Simulation summary

Crystal; Symmetry; System; Method; Remark; Result
MgSn4Se5; C2/m; Ge substituting for Sn (site 2 of 2), 1 in 12; DFT-PBEsol; -; energy of substitution 0.5 eV
AgSbTe2; Fd-3m; (110) surface, 15.0 Å film; DFT (LDA); doubtful: it includes the strain energy of another functional's geometry; surface energy σ 0.4 J/m2
LaHO₂; P2₁/m; -; mBEEF; -; calculated energy gap 4.8 eV
(010) GaCo₄Y₄ surface; C2/m; thickness t = 4.0 Å; HISS; -; calculated energy gap 0.0 eV
chalcopyrite magnesium silicon phosphide; -; Na at the Mg position, substitution level 1/16; DFT (LDA); doubtful; "total magnetization of the cell 0.018 μ_B; largest atomic spin magnetic moment 0.001 μ_B"
LuGaB2O5N; P1; far pair; r2SCAN+D3(BJ)-ATM; -; "total magnetization of the cell 2 μ_B; largest atomic spin magnetic moment 0.508 μ_B"
LaBrI2; Cmcm; -; MACE-MPA-0+D3(BJ) (machine-learned potential); without LO-TO splitting; maximum zone-center phonon frequency (no LO-TO splitting) 161 1/cm
CaCu2Al; -; (11-20) film, about 10 Å thick, with Sn for the outermost Al; DFT-HSE06; -; calculated energy gap 0.0 eV
Ag7Cu2In3; Pm; -; r2SCAN+SOC; -; density of electronic states g(E) within roughly 0.4 eV on either side of the Fermi level 0.283 states/eV per atom
Zr3Co2PtAl3; P-62m; (10-10) surface, 12.0 Å film; rVV10; -; workfunction 4.0 eV
CeSbTe; P4/nmm; (101) surface, 7.8 Å film; DFT-r2SCAN; -; "density of electronic states g(E) within roughly 0.2 eV on either side of the Fermi level 0.752 states/eV per atom; spin polarization P close to the Fermi level 92.07 %; largest atomic spin magnetic moment 0.995 μ_B"
Y4FeGa12; Im-3m; neutral Ga vacancy (5-fold site), 34-atom cell; DFT-PBEsol; doubtful; total magnetization of the cell 3.185 μ_B
InTl₄I₅; -; (010) surface slab, slab thickness of about 10 Å; DFT-HSE06; -; calculated energy gap 2.5 eV
RbScTe2; P63/mmc; -; MACE-MPA-0+D3(BJ) (machine-learned potential); without LO-TO splitting; maximum zone-center phonon frequency (no LO-TO splitting) 238 1/cm
Nb2Pd9Sb; P4/mmm; neutral Pd vacancy (site 2 of 4), 24-atom cell, from the pure elements; PET-MAD-S 1.6 (machine-learned potential); -; formation enthalpy 2.2 eV
USb; Pm-3m; (110) surface, 7.8 Å film; rVV10; -; workfunction 4.0 eV
TiNb2Mo3; Amm2; (010) surface, 11.4 Å film; vdW-DF3-opt2; doubtful: it includes the strain energy of another functional's geometry; surface energy σ 2.7 J/m2
Al₄Ag₃AuSr₂; P4̄m2; neutral Sr self-interstitial, periodic cell with 30 atoms; DFT-PBEsol; -; density of electronic states g(E) within roughly 0.4 eV on either side of the Fermi level 0.438 states/eV per atom
PdHf₂Si₂; Immm; -; DFT-HSE06; -; density of electronic states g(E) within roughly 0.2 eV on either side of the Fermi level 0.394 states/eV per atom
InK₃Br₄; I4/mmm; -; MACE-MPA-0 (machine-learned potential); without LO-TO splitting; maximum zone-center phonon frequency (no LO-TO splitting) 108 1/cm
Ba2LaIrO6; R-3; N substituting for O, 1 in 18; DFT-HSE06; -; "density of electronic states g(E) within roughly 0.4 eV on either side of the Fermi level 0.010 states/eV per atom; total magnetization of the cell 3 μ_B; largest atomic spin magnetic moment 1.045 μ_B"
PdTe₅; P2/m; In at the Pd position, substitution level 1/4; DFT-r2SCAN; -; density of electronic states g(E) within roughly 0.4 eV on either side of the Fermi level 0.425 states/eV per atom
HgCd₂S₃; Cmc2₁; -; DFT-r2SCAN; -; bulk elastic modulus 60 GPa
wurtzite-derived zinc silicon nitride; -; Ag at the Zn position, substitution level 1/8; DFT-r2SCAN; -; "cell parameter a 5.252 angstrom; length of lattice vector b 6.332 angstrom; length of lattice vector c 5.032 angstrom; average bond length at the dopant site (4 nearest neighbors) 2.221 angstrom; per-atom volume change ΔV/V0 1.780 %"
(010) Mg₂CaS₃ surface; Immm; thickness t = 8.1 Å; DFT (LDA); -; calculated minimum direct energy gap 2.938 eV
(100) InRh₂La₂ surface; P4/mbm; thickness t = 3.8 Å; DFT-PBEsol; -; density of electronic states g(E) within roughly 0.2 eV on either side of the Fermi level 0.735 states/eV per atom
Fe₈Zr₂Si₃Ge; Amm2; -; DFT-r2SCAN; -; magnetization M 1.3 μB per atom
Ag4Cu; Pmmm; -; DFT-PBEsol; -; atomic volume 16 Å³/atom
Hf2Ti2VN5; R-3m; neutral V vacancy, 40-atom cell; r2SCAN+SOC; -; density of electronic states g(E) within roughly 0.4 eV on either side of the Fermi level 0.414 states/eV per atom
(110) V₂HfO₆ surface; C2/m; thickness t = 9.7 Å; DFT-PBEsol; -; IP 4.6 eV
PdScSi; -; (112̄0) surface slab, ~11 Å thick, indexed on the ordered crystal's axes; DFT-r2SCAN; -; workfunction 4.2 eV
Y₆As₂P₃Bi; C2; -; vdW-DF3-opt2; -; density of electronic states g(E) within roughly 0.4 eV on either side of the Fermi level 0.149 states/eV per atom